A surface Ir atom (bonded to 9 Ir, and to O of the adsorbate; 0.1 Å above the adsorbate-free surface's top heavy atom; one of 3 alike) beside intact adsorbed O3 on bare Ir(111) surface (0.98 nm⁻² coverage) was studied in r²SCAN+rVV10 (remark: at best metastable, as a reacted form is lower), where its d$_{min}$(Ir–Ir) equals 2.67 Å, its longest Ir-Ir bond distance equals 2.80 Å and its interatomic distance of the Ir-O bond (substrate to adsorbate) equals 1.98 Å.